First-principles data

r2SCAN predicts that Ce3PuO8 (Cmmm) has a computed min. direct gap of 0.98 eV.